{"compound": "NiAs-type TiSb", "method": "revTPSS", "density [g/cm³]": 6.46, "states at Fermi level [per eV per atom]": 0.91}
{"compound": "Heusler Rh2MnSn", "space_group": "Fm-3m, no. 225", "method": "r²SCAN, with independent particles", "film's extinction coefficient k at 248 nm": 2.30, "film's refractive index n at 248 nm": 2.02}
{"compound": "CdGe2As2", "space_group": "R-3m, no. 166", "method": "r²SCAN+rVV10", "net magnetic moment [μB per atom]": 0.0}
{"compound": "Sc4Os7Ge6", "space_group": "Im-3m, no. 229", "method": "r2SCAN", "ratio of the second-greatest to the greatest of the three principal plasma energies": 1, "share of sunlight that a flat surface absorbs [%]": 50, "transmittance of daylight through a film 10 nm thick [%]": 25, "plasmonic quality −ε1/ε2 at 633 nm": 0.00, "reflectance at 633 nm [%]": 49, "contrast of the reflectance between polarisations at 633 nm [points]": 0}